Relaxed structures from a DFT study of the reaction MoI4* + H* → MoI3* + HI* on Si-terminated tetragonal MoSi2(112) precovered with 7.3 H per nm²

They can include metastable forms and reference structures, such as a clean host or a free molecule. Learned potentials proposed many of the starting structures, and made any amorphous part.

A slab (H9Mo24Si60), relaxed in rev-vdW-DF2 with the first 48 atoms held:
93
Lattice="12.8556 0 0 -3.222 9.6417 0 0 0 25" pbc="T T F"
Si 3.178 3.18 6
Si 9.606 3.18 6
Si -0.039 6.394 6
Si 6.389 6.394 6
Si 3.172 9.608 6
Si 9.6 9.608 6
Si 5.609 2.397 6.673
Si 12.036 2.397 6.673
Si 2.392 5.611 6.673
Si 8.82 5.611 6.673
Si -0.825 8.825 6.673
Si 5.603 8.825 6.673
Mo 1.581 1.583 7.321
Mo 8.009 1.583 7.321
Mo 4.793 4.797 7.321
Mo 11.22 4.797 7.321
Mo 1.576 8.011 7.321
Mo 8.004 8.011 7.321
Si 3.982 0.769 7.968
Si 10.41 0.769 7.968
Si 0.765 3.983 7.968
Si 7.193 3.983 7.968
Si 3.977 7.197 7.968
Si 10.404 7.197 7.968
Si 3.196 3.199 8.641
Si 9.624 3.199 8.641
Si -0.02 6.413 8.641
Si 6.407 6.413 8.641
Si 3.191 9.627 8.641
Si 9.619 9.627 8.641
Mo 5.597 2.385 9.289
Mo 12.024 2.385 9.289
Mo 2.38 5.599 9.289
Mo 8.808 5.599 9.289
Mo -0.836 8.813 9.289
Mo 5.591 8.813 9.289
Si 1.57 1.571 9.937
Si 7.997 1.571 9.937
Si 4.781 4.785 9.937
Si 11.209 4.785 9.937
Si 1.564 7.999 9.937
Si 7.992 7.999 9.937
Si 4 0.787 10.609
Si 10.428 0.787 10.609
Si 0.784 4.001 10.609
Si 7.212 4.001 10.609
Si 3.995 7.215 10.609
Si 10.423 7.215 10.609
Mo 3.174 3.183 11.268
Mo 9.613 3.189 11.321
Mo 6.427 6.404 11.346
Mo 3.185 9.62 11.26
Mo 9.607 9.616 11.284
Mo -0.017 6.411 11.35
Si 5.584 2.384 11.942
Si 12.024 2.39 11.872
Si 8.794 5.621 11.934
Si -0.799 8.804 11.892
Si 5.635 8.795 11.867
Si 2.373 5.615 11.966
Si 1.56 1.589 12.644
Si 7.978 1.563 12.603
Si 4.751 4.756 12.609
Si 11.231 4.782 12.558
Si 1.633 8.049 12.6
Si 8.065 8.043 12.589
Mo 3.984 0.81 13.152
Mo 10.451 0.797 13.213
Mo 0.772 3.982 13.195
Mo 7.218 3.98 13.229
Mo -2.381 7.24 13.217
Mo 4.047 7.253 13.152
Si 6.266 0.023 13.853
Si 3.158 3.123 13.88
Si 9.684 3.111 13.887
Si -0.101 6.337 13.896
Si 6.301 6.386 13.88
Si 9.54 9.566 13.854
Si 5.285 9.176 14.301
Si -0.958 9.183 14.415
Si -0.509 2.243 14.526
Si 2.96 5.436 14.529
Si 9.326 5.377 14.49
Si 5.542 2.445 14.61
H 8.022 3.063 14.58
H 0.135 4.796 14.71
H 6.529 4.926 14.672
H 7.306 7.162 14.723
H 0.877 7.079 14.796
H 9.945 0.229 14.93
H 10.112 6.977 14.928
H 8.948 5.366 15.947
H -0.628 2.219 16.027
